Computed values

Fe13Ge3 (iron germanide) in Pm-3m (biaxially strained by +1.5% in the (001) plane, cell otherwise fixed) was studied in HSE, where its density of states within about 0.4 eV of the Fermi level equals 0.328 states/eV per atom, its spin polarisation near the Fermi level equals -28.03 % and its largest spin moment on one atom equals 3.061 μB.
Within PBEsol+DMFT, Mo5S6 (molybdenum sulfide) in P-31c is found to have a largest lasting moment of a d shell in the paramagnet of 0.146 μB, a largest instantaneous moment of a d shell of 1.732 μB and a mass enhancement of the quasiparticles of 1.133.
Mo3Pt2NiSi3 in P3m1 was studied in r²SCAN, where its density equals 9.353 g/cm³, its mean distance to the nearest neighbour equals 2.447 Å, its lattice constant a equals 3.957 Å, its lattice constant c equals 10.75 Å and its mean distance from the Pt site to its 8 nearest neighbours equals 2.590 Å.
Within PBEsol+DMFT, NaCuNiSe2 (sodium copper nickel selenide) in Cm is found to have a largest lasting moment of a d shell in the paramagnet of 0.341 μB, a largest instantaneous moment of a d shell of 1.029 μB and a mass enhancement of the quasiparticles of 1.613.
Fe6NO in R-3 was studied in r²SCAN, where its volume equals 10.9 Å³ per atom.
the W-Ni compound WNi8 in I4/mmm ([100] axis strained uniaxially by -1.2%) was studied in GGA-PBEsol, where its volume equals 10.8 Å³ per atom.
Ti4CrC2N3 in I4mm was studied in PBEsol+DMFT (remark: not the ground state), where its largest lasting moment of a d shell in the paramagnet equals 1.193 μB, its largest instantaneous moment of a d shell equals 2.170 μB and its mass enhancement of the quasiparticles equals 2.073.
V4N3 in R-3m was studied in r²SCAN, where its formation energy equals -1.12 eV per atom.
Within LDA, the Ta-Nb-Co-Al compound TaNbCo3Al3 in P4mm (biaxially strained by +2% in the (001) plane, cell otherwise fixed) is found to have a calculated band gap of 0.00 eV.
Within PET-MAD-S 1.6 (machine-learned potential), the Au-Cd compound AuCd4 in I4/mmm (remark: without LO-TO splitting) is found to have a highest zone-center phonon frequency of 120 cm⁻¹.
Within HSE, WC-type ruthenium monoboride is found to have a calculated band gap of 0.00 eV.
the W-Ni compound WNi3 in P63/mmc was studied in r2SCAN+rVV10 (remark: doubtful: it includes the strain energy of another functional's geometry), where its formation energy equals 0.02 eV per atom.
Ga4TaNb3O16 (gallium tantalum niobium oxide) in C2 ([001] axis strained uniaxially by -2.4%) was studied in GW (G0W0@r2SCAN), where its calculated smallest direct gap equals 5.006 eV.
Within mBEEF, TeO2Br2 in P4/mmm is found to have a formation energy of -0.57 eV per atom.
Within AM05, the Ir-Rh-Al-Ga compound Ir2Rh4Al3Ga3 in Pmmm is found to have a calculated band gap of 0.00 eV.
Within r²SCAN, the Ru-Rh-Co compound Ru3Rh2Co2 in C2/m (remark: doubtful: it includes the strain energy of another functional's geometry) is found to have a formation energy of 0.14 eV per atom.